Calculated properties

We ran PET-OMAD-S (machine-learned potential) on Ni₃Zn₂Al in P4/mmm, tetragonal (-2.4% uniaxial deformation along [110]) and found that its strain energy is 2.593 meV/atom and its longitudinal stress in uniaxial tension (+) or compression (−) is -3.266 GPa.